First-principles data

formula  space group  case  method  remark  formation enthalpy [eV]
Ag3Pt2  P2/m, monoclinic  neutral C interstitial, Ag-rich limit, 40-atom supercell  PBEsol  -  1.40
Ga2IrBa  P63/mmc, hexagonal  neutral H interstitial, 32-atom supercell, elemental reference states  PBEsol  -  -0.62
FeTiSi  Pnma, orthorhombic  neutral vacant Fe site, 24-atom supercell, elemental reference states  r²SCAN  -  1.72
Sr4PtPd5P6  Immm  neutral Pd vacancy (site 3 of 3), 32-atom cell, from the pure elements  optB88-vdW  doubtful: it includes the strain energy of another functional's geometry  0.93
Al3PSb2  P3m1, trigonal  neutral vacant Al site (site 2 of 6), 36-atom supercell, elemental reference states  SevenNet-0 (machine-learned potential)  -  2.17
CuLaBaS2Se  Cmcm, orthorhombic  neutral Se-on-S antisite, 36-atom supercell, elemental reference states  vdW-DF3-opt1  doubtful: it includes the strain energy of another functional's geometry  0.41
Sn5Mo  I4/mcm, tetragonal  neutral Mo-on-Sn antisite (9-fold site), Mo-rich limit, 24-atom supercell  HSE06  doubtful: it includes the strain energy of another functional's geometry  2.41
W2GeSi3  P21/m, monoclinic  neutral vacant W site (next to 2 Ge and 8 Si), 24-atom supercell, elemental reference states  PBEsol  -  2.79
Cu3GeTe4  I-42m, tetragonal  neutral vacant Cu site (site 1 of 2), 32-atom supercell, elemental reference states  MACE-MPA-0 (machine-learned potential)  -  0.64
Al6P3As2Sb  Cm, monoclinic  neutral vacant As site (site 1 of 2), 36-atom supercell, elemental reference states  MS-PBEl  doubtful: it includes the strain energy of another functional's geometry  3.76
Sc4In3AlN8  Pm  neutral N vacancy (next to 1 Al and 5 Sc), 32-atom cell, from the pure elements  r²SCAN  -  4.50
Mn2MgP2O8F2  P1, triclinic  neutral Mg-on-Mn antisite (site 1 of 2), 30-atom supercell, elemental reference states  HSE06  -  -0.87
rock salt GaP  -  neutral vacant Ga site, Ga-rich limit, 32-atom supercell  PET-OMAD-S (machine-learned potential)  -  1.73
Ga3Al4As7  Cm  neutral As vacancy (site 6 of 7), 28-atom cell, from the pure elements  r2SCAN+D3(BJ)-ATM  doubtful: it includes the strain energy of another functional's geometry  4.35
FeMo3V4  P4/mmm, tetragonal  neutral Fe-on-Mo antisite (8-fold site), 32-atom supercell, elemental reference states  SevenNet-0 (machine-learned potential)  -  0.54
Al2Nb2Ti3C3  R-3m, rhombohedral  neutral C self-interstitial, 40-atom supercell, elemental reference states  PET-MAD-S 1.6 (machine-learned potential)  -  0.88